Calculated properties

Formula  Space group  System  Functional  Remark  log10 of the vacancy concentration per host atom required to trap 50% of the He at 100 °C  log10 of the vacancy concentration per host atom required to trap 50% of the He at 400 °C  log10 of the vacancy concentration per host atom required to trap 50% of the He at 800 °C
cubic CoAl  Pm3̄m  helium trapped by the aluminum vacancy  DFT (r2SCAN)  not checked against measurements; run without spin, though r2SCAN would give the crystal moments  -51.8  -28.6  -17.9
tetragonal WSi₂  I4/mmm  helium trapped by the tungsten vacancy  r2SCAN+rVV10 on rescaled r2SCAN geometries  not checked against measurements  -61.8  -34.4  -21.8
cubic Mo₃Si  Pm3̄n  helium trapped by the molybdenum vacancy  r2SCAN+rVV10 on rescaled r2SCAN geometries  not checked against measurements  -57.4  -31.8  -19.9
cubic Ni₃Al  Pm3̄m  helium trapped by the nickel vacancy  r2SCAN+rVV10 on rescaled r2SCAN geometries  not checked against measurements; run without spin, though r2SCAN would give the crystal moments  -30.8  -17.0  -10.6
trigonal Ta₂N  P3̄1m  helium trapped by the tantalum vacancy  RPBE on rescaled r2SCAN geometries  not checked against measurements  -50.3  -27.9  -17.4